Computed values

Calculations on a Zn atom (bonded to 4 O; 3.71 Å from the defect) at an O vacancy holding two H (charge 0; as two H on metals; the missing O was bonded to 4 Zn; nearest metals Zn at 1.6 Å, Zn at 2.1 Å, Zn at 2.1 Å, Zn at 2.7 Å and Zn at 3.5 Å) in amorphous Ga-Zn oxide (Ga:Zn = 1:5) with DFT-r2SCAN (remark: such values missed their lab check; a learned potential made the glass; includes a lasting rearrangement of the glass) yield a ⁶⁷Zn NMR quadrupolar coupling parameter C_Q of 9.9 MHz and an asymmetry η$_{Q}$ of the quadrupole coupling tensor of 0.59.
Calculations on a Zn atom (bonded to 5 O; to 4 O without the defect; 3.94 Å from the defect) at interstitial H (charge -1; as a hydroxyl; nearest metals Zn at 2.3 Å, Zn at 2.3 Å, Zn at 2.6 Å, In at 2.6 Å and In at 2.6 Å) in amorphous In-Zn-O with In:Zn = 1:5 with LAK on r2SCAN geometries (remark: such values missed their lab check; a learned potential made the glass; metals trap two of the electrons, and in HSE06 such forms are almost never as stable as charge +1) yield a ⁶⁷Zn NMR quadrupolar coupling parameter C_Q of 25.1 MHz.
With LAK on r2SCAN geometries, we obtain for a Zn atom (bonded to 5 O; to 4 O without the defect; 3.91 Å from the defect) at interstitial H (charge -1; as H on metal; nearest metals Ga at 1.7 Å, In at 1.8 Å, Zn at 3.0 Å, In at 3.0 Å and Zn at 3.1 Å) in amorphous InGaZnO_x (In/Ga/Zn molar ratio 2/1/2) (remark: such values missed their lab check; a learned potential made the glass; usually not the lowest form at this charge; includes a lasting rearrangement of the glass) a ⁶⁷Zn NMR quadrupolar coupling parameter C_Q of -27.2 MHz.
Calculations on a Zn atom (bonded to 4 O; 3.27 Å from the defect) at an O vacancy holding one H (charge +1; as H on metal; the missing O was bonded to 1 In and 2 Zn; nearest metals Zn at 1.9 Å, Zn at 2.0 Å, In at 2.3 Å, Zn at 2.8 Å and Zn at 3.1 Å) in amorphous In-Ga-Zn oxide (In:Ga:Zn = 5:1:6) with HSE06 on r2SCAN geometries (remark: such values missed their lab check; a learned potential made the glass; includes a lasting rearrangement of the glass) yield a ⁶⁷Zn NMR quadrupolar coupling parameter C_Q of 26.4 MHz.
Calculations on a Zn atom (bonded to 4 O; 3.26 Å from the defect) at an O vacancy holding two H (charge 0; as two H on metals; the missing O was bonded to 3 Ga; nearest metals Ga at 1.8 Å, Ga at 2.1 Å, Ga at 2.2 Å, Zn at 3.4 Å and Ga at 3.5 Å) in amorphous Ga-Zn-O with Ga:Zn = 2:1 with LAK on r2SCAN geometries (remark: such values missed their lab check; a learned potential made the glass) yield a ⁶⁷Zn NMR quadrupolar coupling parameter C_Q of 13.8 MHz.
With LAK on r2SCAN geometries, we obtain for a Zn atom (bonded to 4 O and 1 H; to 4 O without the defect; 1.69 Å from the defect) at interstitial H (charge -1; as H on metal; nearest metals Zn at 1.6 Å, Zn at 1.7 Å, Zn at 3.2 Å, Zn at 3.2 Å and Zn at 3.2 Å) in amorphous In-Zn-O with In:Zn = 1:2 (remark: such values missed their lab check; a learned potential made the glass; usually not the lowest form at this charge) a ⁶⁷Zn NMR quadrupolar coupling parameter C_Q of -17.1 MHz.
Calculations on a Zn atom (bonded to 5 O; 3.63 Å from the defect) at an O vacancy (charge 0; the missing O was bonded to 1 Ga and 2 Zn; nearest metals Ga at 1.5 Å, Zn at 1.6 Å, Zn at 1.7 Å, Zn at 3.5 Å and Zn at 3.6 Å) in amorphous Ga-Zn-O with Ga:Zn = 1:1 with HSE06 on r2SCAN geometries (remark: such values missed their lab check; a learned potential made the glass) yield a ⁶⁷Zn NMR quadrupolar coupling parameter C_Q of -17.4 MHz.
With DFT-r2SCAN, we obtain for a Zn atom (bonded to 4 O; to 5 O without the defect; 3.85 Å from the defect) at an O vacancy (charge 0; the missing O was bonded to 1 Ga and 3 Zn; nearest metals Zn at 1.4 Å, Ga at 1.6 Å, Zn at 2.4 Å, Zn at 2.6 Å and Zn at 3.3 Å) in amorphous InGaZnO_x (In/Ga/Zn molar ratio 1/3/6) (remark: such values missed their lab check; a learned potential made the glass; includes a lasting rearrangement of the glass) a ⁶⁷Zn NMR quadrupolar coupling parameter C_Q of 11.5 MHz and an asymmetry η$_{Q}$ of the quadrupole coupling tensor of 0.23.
With LAK on r2SCAN geometries, we obtain for a Zn atom (bonded to 4 O; to 5 O without the defect; 2.42 Å from the defect) at an O vacancy (charge +2; the missing O was bonded to 1 Ga and 3 Zn; nearest metals Ga at 2.1 Å, Zn at 2.3 Å, Zn at 2.4 Å, Zn at 2.5 Å and Zn at 3.2 Å) in amorphous Ga-Zn-O with Ga:Zn = 1:2 (remark: such values missed their lab check; a learned potential made the glass; the sign means little, as η is near 1) a ⁶⁷Zn NMR quadrupolar coupling parameter C_Q of 23.9 MHz.
With HSE06 on r2SCAN geometries, we obtain for a Zn atom (bonded to 5 O; 3.10 Å from the defect) at an O vacancy holding one H (charge -1; as H on metal; the missing O was bonded to 1 In and 3 Zn; nearest metals Zn at 1.9 Å, Zn at 2.0 Å, Zn at 2.1 Å, In at 2.2 Å and Zn at 3.1 Å) in amorphous In-Zn-O with In:Zn = 1:3 (remark: such values missed their lab check; a learned potential made the glass; it may ionize in a larger cell; metals trap two of the electrons, and in HSE06 such forms are almost never as stable as charge +1) a ⁶⁷Zn NMR quadrupolar coupling parameter C_Q of -29.8 MHz.
With DFT-r2SCAN, we obtain for a Zn atom (bonded to 4 O; 3.94 Å from the defect) at an O vacancy (charge +2; the missing O was bonded to 1 In and 3 Zn; nearest metals In at 1.9 Å, Zn at 2.2 Å, Zn at 2.6 Å, Zn at 3.0 Å and Zn at 3.3 Å) in amorphous In-Zn-O with In:Zn = 1:1 (remark: such values missed their lab check; a learned potential made the glass; includes a lasting rearrangement of the glass; the sign means little, as η is near 1) a ⁶⁷Zn NMR quadrupolar coupling parameter C_Q of 17.7 MHz and an asymmetry η$_{Q}$ of the quadrupole coupling tensor of 0.96.
With DFT-r2SCAN, we obtain for a Zn atom (bonded to 4 O; 3.74 Å from the defect) at interstitial H (charge +1; as a hydroxyl; nearest metals Zn at 2.2 Å, Zn at 2.4 Å, Zn at 2.4 Å, Zn at 2.5 Å and Zn at 3.2 Å) in amorphous InGaZnO_x (In/Ga/Zn molar ratio 2/1/3) (remark: such values missed their lab check; a learned potential made the glass; includes a lasting rearrangement of the glass) a ⁶⁷Zn NMR quadrupolar coupling parameter C_Q of 16.9 MHz and an asymmetry η$_{Q}$ of the quadrupole coupling tensor of 0.87.
Calculations on a Zn atom (bonded to 4 O; 3.07 Å from the defect) at an O vacancy holding one H (charge -1; as H on metal; the missing O was bonded to 2 In and 1 Ga; nearest metals In at 1.6 Å, Ga at 2.4 Å, In at 2.4 Å, Ga at 2.8 Å and Zn at 3.1 Å) in amorphous InGaZnO_x (In/Ga/Zn molar ratio 2/3/1) with DFT-r2SCAN (remark: such values missed their lab check; a learned potential made the glass; metals trap two of the electrons, and in HSE06 such forms are almost never as stable as charge +1) yield a ⁶⁷Zn NMR quadrupolar coupling parameter C_Q of 31.5 MHz and an asymmetry η$_{Q}$ of the quadrupole coupling tensor of 0.64.